CH3SiNO [Pnma], +2% biaxial strain in the (001) plane by HSE06+D3 → volume 13.4 Å³/atom
YTlB$_{2}$O$_{6}$ [R-3] by hybrid DFT (HSE06) → volume 11.7 Å³/atom